First-principles data

* In2Ga2GeO5N2 [P63mc]: DFT (r2SCAN) modulus of rigidity 92 GPa, elastic modulus (E) 239 GPa
* Cu11Zn3GeS15 [Cm, monoclinic]: r²SCAN, for the best-conducting or the mean polarisation energy of the first plasmon for the polarisation of highest conductivity or averaged over polarisations 2.05 eV
* BiSc6Se5 [C2/m]: DFT (r2SCAN) magnetic moment 0.0 Bohr magnetons per atom
* BaAgCuAlSe4 [I-4, tetragonal], wavelength: 1064, thickness: 10: r²SCAN+rVV10 optical reflectivity at a wavelength of 1064 nm 13 %, quasi-static Q_LSPR (−ε1/ε2) at 1064 nm 0.00, CIELAB lightness 52, red–green coordinate a* 2, b* -4, chroma C* 5
* Mg4Rh7As6 [Im-3m]: DFT (r2SCAN) density 7.98 g cm⁻³, energy relative to the most stable decomposition products -71 meV/atom, cohesive energy 4.35 eV/atom, DOS at the Fermi level 0.33 per eV per atom
* Cs2CdTiMo4O16 [P-1, triclinic]: DFT (r2SCAN) E_form -2.3 eV/atom
* Mg4Zr13O30 [P1, triclinic], (120) face: DFT (r2SCAN) surface energy σ 1.1 J/m^2
* Zr6RuSi2 [P-62m, hexagonal], (21-30) face: DFT (r2SCAN) surface energy σ 1.9 J/m^2
* Pb4Lu2O7 [Aem2, orthorhombic], NSP calculation: DFT (r2SCAN) V/N 19 Å3/atom
* Hg2GaC [P21/c, monoclinic]: DFT (r2SCAN) RMS Fermi velocity vF,rms 6.91 10⁵ m/s, a-axis plasma frequency 0.57 eV, plasma frequency along the b axis 4.16 eV, plasma frequency ωp along c 4.99 eV
* Rb2Sn2Te3 [I213, cubic]: DFT (r2SCAN) modulus of rigidity 1 GPa, elastic modulus (E) 3 GPa
* Bi2Ti2O7 [P31, trigonal]: r²SCAN with spin-orbit coupling Eg (r2SCAN+SOC) 2.88 eV [observed: Bi2Ti2O7 (Fd-3m): band gap 3.0 eV]